crystal; space group; theory; result
rhombohedral LaZrP2; R-3m; DFT (r2SCAN); "ε2^inter(3 eV) 9.8; ε2^inter(5 eV) 9.9"
tetragonal Ru2TiAl; P4/mmm; DFT (r2SCAN); "ε2^inter(3 eV) 26; ε2^inter(5 eV) 12"
tetragonal Nb2NiPd; P4/mmm; DFT (r2SCAN); "ε2^inter(3 eV) 16; ε2^inter(5 eV) 12"
monoclinic BaPd2Bi2; P2_1/m; r2SCAN+rVV10; "ε2^inter(0.5 eV) 67; ε2^inter(0.75 eV) 45; ε2^inter(1 eV) 25; ε2^inter(1.25 eV) 18; ε2^inter(1.5 eV) 13; ε2^inter(2 eV) 8.3"
hexagonal Sr2Pd3Ga; P6_3/mmc; DFT (r2SCAN); "ε2^inter(0.5 eV) 53; ε2^inter(0.75 eV) 43; ε2^inter(1 eV) 26; ε2^inter(1.25 eV) 18; ε2^inter(1.5 eV) 18; ε2^inter(2 eV) 13"
tetragonal Y2Ru5Ga9; I4/mmm; DFT (r2SCAN); "ε2^inter(3 eV) 13; ε2^inter(5 eV) 13"
Sr2IrPd3Sb4; P-4m2; DFT (r2SCAN); "ε2^inter(0.5 eV) 58; ε2^inter(0.75 eV) 45; ε2^inter(1 eV) 28; ε2^inter(1.25 eV) 22; ε2^inter(1.5 eV) 15; ε2^inter(2 eV) 8.3"
tetragonal LaNiRhGaSb; P4/nmm; DFT (r2SCAN); "ε2^inter(0.5 eV) 42; ε2^inter(0.75 eV) 48; ε2^inter(1 eV) 30; ε2^inter(1.25 eV) 19; ε2^inter(1.5 eV) 18; ε2^inter(2 eV) 17"
cubic Y2CoIr; Fm-3m; DFT (r2SCAN); "ε2^inter(0.5 eV) 32; ε2^inter(0.75 eV) 31; ε2^inter(1 eV) 28; ε2^inter(1.25 eV) 21; ε2^inter(1.5 eV) 18; ε2^inter(2 eV) 23"
orthorhombic Cu4Zn2Ge; Cmmm; DFT (r2SCAN); "ε2^inter(3 eV) 9.4; ε2^inter(5 eV) 6.0"
hexagonal NbWIr6; P-6m2; DFT (r2SCAN); "ε2^inter(3 eV) 36; ε2^inter(5 eV) 15"
orthorhombic Ca4Al3Ge; Pmm2; DFT (r2SCAN); "ε2^inter(3 eV) 9.3; ε2^inter(5 eV) 6.0"